Simulation summary

Formula; Space group; System; Theory; Remark; Result
InGaZnO4; P2/m; Al atom occupying a Ga lattice site next to an Al atom occupying a Ga lattice site (Al_Ga–Al_Ga), Ga and Zn ordered in rows, charge 0, atom: O with 2 Al at 1.83 Å and 1 Zn at 2.02 Å, 1.8 Å from the defect; DFT (r2SCAN); -; "Bader charge of O (ground state) -1.56 e; change in the Bader charge of O (from the perfect crystal) -0.26 e"
cleavage of fluorine from surface-bound TaF2, with TaF and F both staying adsorbed, on TaSi2(10-12) terminated by silicon; -; -; harmonic transition-state theory on optB88-vdW//rev-vdW-DF2; the same calculation in rev-vdW-DF2 missed its lab check on barriers; "log10 of the forward rate constant in s⁻¹ (200 °C) 10.4; log10 of the forward rate constant in s⁻¹ (300 °C) 10.7; log10 of the forward rate constant in s⁻¹ (400 °C) 10.9; log10 of the backward rate constant in s⁻¹ (300 °C, per site at unit coverages) 9.9"
Si(111) with a full layer of H, one on each top Si atom; -; etch step (*Si)GeHF2 + H2O(g) → *SiH + GeHF2(OH)(g) (H2O breaking the last Ge-Si back bond), A = 1.15 nm² per surface cell; r2SCAN+rVV10; this method missed its lab check on barriers; "activation barrier (from the adsorbed state) 1.91 eV; transition-state energy (relative to the separated reactants) 1.61 eV; reverse barrier (from the adsorbed products) 1.68 eV; overall barrier (largest rise from any state to a later one, desorption included) 1.91 eV"
an isolated pair of neutral Ti and Ni atoms; -; lowest electronic state found, the interaction energy over the bare nuclei's repulsion; scalar-relativistic r2SCAN; "not checked against measurements; r2SCAN's free Ti atom has a configuration that isn't the lowest in CCSD(T)"; "screening function (1.4 Å apart) 0.000681; screening function (1.5 Å apart) 0.000208; screening function (1.6 Å apart) -9.62e-05; screening function (1.8 Å apart) -0.000422"
SiMe3F adsorbed on bare α-Al2O3(0001); -; coverage 0.73 per nm², intact; r2SCAN+rVV10; at best metastable, as a reacted form is lower in r2SCAN+rVV10; "deformation energy of the surface 0.26 eV; deformation energy of the adsorbate 0.15 eV; interaction energy of the deformed adsorbate and surface -1.80 eV; nonlocal dispersion term of the adsorption energy -0.32 eV"
B-Ta2O5; C2/c; Ru interstitial defect (Ru_i); r2SCAN with HSE06 band edges; "a lower state may be missing; a charge may not be stable; such peaks were too low in GaN"; emission peak if radiative (electron capture at charge +3) 1.66 eV
amorphous SiO2 with 4.1 OH/nm²; -; "Mo(CO)6 adsorbed on a full inhibitor layer of butylphosphonic acid (bound by BuPO3H2 + OH* → PC4H10O3* + H2O; 3.4 per nm²), less one molecule per cell,, slab cell with a surface area of 1.45 nm²"; optB88-vdW//r2SCAN+rVV10; "not checked against measurements; one patch of a glass that a learned potential made; the slab has a lower form"; molecular adsorption energy (negative if bound) -1.26 eV
amorphous mixed oxide of indium, gallium and zinc in the atomic proportions 3:1:2; -; "O atom (bonded to 3 In; 3.73 Å from the defect) at an O vacancy holding one H (charge +1; as H on metal; the missing O was bonded to 3 In; nearest metals In at 2.0 Å, In at 2.0 Å, In at 2.2 Å, Ga at 3.5 Å and Zn at 3.7 Å)"; DFT (r2SCAN); "not checked against measurements; a learned potential made the glass; without the cell's charged background, about 0.2 eV higher per unit of positive charge; with the core hole its sign may differ"; "initial-state O 1s binding-energy shift (relative to its element's mean in the defect-free film) -0.33 eV; initial-state O 1s binding-energy shift (relative to the same atom without the defect) 0.10 eV"
free-standing (001) slab of polar orthorhombic (Pca21) HfO2 with 6 cation layers; -; polar c axis, 26 Å² surface cell with 1 H2O adsorbed per face and 1 H⁺ moved from the P+ face to the P− face; r2SCAN+rVV10; not checked against measurements; "change from the bulk in the spacing between cation layers 1 and 2 (counted from the polarization's positive face) -4.0 %; change from the bulk in the spacing between cation layers 2 and 3 (counted from the polarization's positive face) -0.6 %; change from the bulk in the spacing between cation layers 3 and 4 (counted from the polarization's positive face) -0.5 %; change from the bulk in the spacing between cation layers 4 and 5 (counted from the polarization's positive face) 0.1 %; change from the bulk in the spacing between cation layers 5 and 6 (counted from the polarization's positive face) -0.8 %"
Pt; Fm-3m; cleavage along a (111) plane doped with Si at Pt sites, Γ_Si = 3.72 nm⁻² (1 per 4 primitive 2D cells), cell charge q = 0, cleaved between atomic planes spaced by 2.27 Å; r2SCAN+rVV10 on r2SCAN geometries; the same calculation in r2SCAN missed its lab check; "change in the relaxed work of separation per Si atom (its segregation energy from the crystal to the new surface, negative if it embrittles) -0.77 eV; relative change in the relaxed work of separation (from the pure crystal's) -10.9 %"
CN(ads) on θ-phase CuAl2(001), Al termination; -; lateral cell area: 1.46 nm²; RPBE//rev-vdW-DF2; "not checked against measurements; the surface itself rearranges; at best metastable in rev-vdW-DF2; lies above a mixture of thinner and denser layers in rev-vdW-DF2; may be far too high, as forms that rebuild the surface were set aside"; mean formation energy per adsorbate (11.6 per nm², against CH4(g), NH3(g) and H2(g)) 3.22 eV
bismuth-doped SiGe (F-43m) with a dopant concentration of 3.7×10²⁰ atoms/cm³ (1.56% of the germanium replaced); -; ordered alloy supercell, periodic charge-neutral doping, pristine r2SCAN lattice constants, SOC not included; LAK on r2SCAN geometries; the same calculation in HSE06 missed its lab check; "calculated change in the band gap (undoped host with as many electrons in jellium) -0.001 eV; optical effective mass (undoped host with as many electrons in jellium) 0.338 m_e; unscreened plasma energy (undoped host with as many electrons in jellium) 1.22 eV"
amorphous mixed oxide of indium, gallium and zinc in the atomic proportions 3:2:1; -; "O atom (bonded to 3 In and 1 Ga; 3.03 Å from the defect) at interstitial H (charge +1; as a hydroxyl; nearest metals In at 2.6 Å, Ga at 2.6 Å, In at 2.8 Å, In at 3.1 Å and In at 3.1 Å)"; LAK on r2SCAN geometries; "such values missed their lab check; a learned potential made the glass; includes a lasting rearrangement of the glass"; quadrupole coupling C_Q of ¹⁷O -2.72 MHz
3C-SiC; -; Cd atom occupying a C lattice site (Cd_C); hybrid DFT (HSE06); a lower state may be missing; "transition level above valence band (+3/+2) 1.05 eV; transition level below conduction band (+3/+2) 1.17 eV; transition level above valence band (+2/+1) 1.31 eV; transition level below conduction band (+2/+1) 0.91 eV; transition level above valence band (+1/0) 2.08 eV; transition level below conduction band (+1/0) 0.15 eV"
bare Ru(0001) surface; -; "tricarbonyl(trimethylenemethane)ruthenium adsorbed on a full inhibitor layer of 1,2,4-triazole (bound by triazole → C2H3N3*; 3.8 per nm²), less one molecule per cell,, slab cell with a surface area of 1.57 nm²"; transition-state theory on rev-vdW-DF2//r2SCAN+rVV10; "not checked against measurements; it binds more strongly between the inhibitors; with estimated vibrations"; "Arrhenius activation energy of molecular desorption (250 °C) 0.54 eV; log10 of the rate constant of molecular desorption in s⁻¹ (150 °C) 11.1; log10 of the rate constant of molecular desorption in s⁻¹ (250 °C) 12.3"
gas-phase reaction GeCl3Br → GeCl2Br + Cl; -; -; PBE0-D3(BJ); -; "bond dissociation enthalpy at 298 K 357.5 kJ/mol; reaction entropy at 298 K and 1 bar 151 J/(mol K)"